| formula | symmetry | case | functional | remark | result |
|---|---|---|---|---|---|
| SrCo2Al9 | P6/mmm | - | PET-OMat-S (machine-learned potential) | - | ΔH$_{f}$ -0.40 eV per atom |
| HgPbZn8Se6Te4 | C2 | - | r²SCAN | doubtful | hole effective mass (harmonic mean over directions) 1.566 m₀ |
| Gd$_{3}$SbO$_{3}$ | C2/m | - | r²SCAN | not the ground state | net spin moment 3.00 μ_B/atom |
| MgNi$_{2}$O$_{4}$ | Cmcm | on the lattice of MgTi2O4 | HSE | - | largest local magnetic moment (spin contribution) 1.226 μ_B |